ZrMoN₂ (P-6m2) by WC => volume 13 Å3/atom
ordered PbS₀.₅Te₀.₅ (P4/mmm) by PET-OMAD-S (machine-learned potential) => volume 30 Å3/atom
Zr₂TiSiO₈ (Cmmm) by SevenNet-l3i5 (machine-learned potential) => K0 222 GPa
BaCuO₂ (Pmma) by MACE-MPA-0 (machine-learned potential) => E_form -1.7 eV/atom
InS, sheet, +0.75% uniaxial strain in its plane, at right angles to a shortest lattice vector by DFT-PBEsol => strain energy per atom 0.172 meV per atom, σ2D (uniaxial, tensile positive) 0.432 N/m
NaAg₂SbTe₄ (I-42m) by DFT-PBE (remark: doubtful: it includes the strain energy of another functional's geometry) => E_form -0.2 eV/atom
Sc₂GaAl₂Sb₅ (Cm) by PET-OMat-S+D3(BJ) (machine-learned potential) => volume 31 Å3/atom
TaWCo₆ (P-6m2), +1.2% uniaxial strain along [11-20] by DFT-PBEsol => D(E) averaged from about 0.2 eV below to about 0.2 eV above EF 0.958 states/eV per atom, strain energy per atom 1.889 meV per atom, tension-positive uniaxial stress 4.521 GPa
Zr₃PtS₈ (R-3m) by DFT-PBE => D_calc 4.411 g/cm3, mean nearest-neighbour distance 2.498 angstrom, a-axis lattice constant 7.409 angstrom, lattice parameter c 17.23 angstrom, mean Zr-site bond distance (CN = 6) 2.577 angstrom
CdMnTe₂ (R3m) by DFT-PBEsol (remark: not the ground state) => volume 32 Å3/atom
ordered Cd₀.₂Zn₀.₈S (R3m), +1% uniaxial strain along [0001] by DFT-PBEsol => electron band mass 0.16 m_e
NiAg₃ (P4/mmm) by EAM (force field) => volume 16 Å3/atom
Fe₂Pt₃Ni₃ (Cmmm), at 15 GPa by DFT-PBE => a-axis lattice constant 7.441 angstrom, cell length b 7.467 angstrom, lattice parameter c 3.557 angstrom, D_calc 14.67 g/cm3, mean nearest-neighbour distance 2.544 angstrom, d_min(Ni–first shell) 2.508 angstrom
Cs₆Cr₂O₅ (Cm), +0.5% uniaxial strain along [100] by DFT-PBE => highest spin magnetic moment among all atomic sites 1.950 Bohr magnetons, strain energy per atom 0.002 meV per atom, tension-positive uniaxial stress 0.062 GPa
ZrWC (P4₂/mcm) by PET-MAD-S 1.6 (machine-learned potential) => relative energy E_rel (reference: Ima2 ordering) 2.389 meV per atom
ZnGePAs (R3m) by PET-OMat-S (machine-learned potential) => volume 22 Å3/atom